PBE+D3(BJ) gives a two-dimensional (2D) nanosheet of tetradymite-type Sb2SeTe2 in R-3m (3 layers thick) an electron affinity χ of 4.39 eV.
PBE0@PBE gives a sheet of Mg2SnBr6 in C2/m (2 layers) an electron affinity χ of 2.86 eV.
LAK gives InScO3(100) surface in C2/m (slab thickness = 11.5 Å) an electron affinity χ of 3.85 eV.
HSE06@PBE gives Zn2GeS4(101) surface in I-42m (slab thickness = 14.0 Å) an electron affinity χ of 3.31 eV.